DFT results

formula	case	theory	remark	theoretical bandgap [eV]
anosovite-type Ta₃N₅	(010) surface, 10.2 Å thin film	HSE06@PBE	-	2.59
SnGeCr₂Te₆	free-standing 2D crystal	SCAN	doubtful: the gap is so narrow that the bands may be crossed or inverted	0.14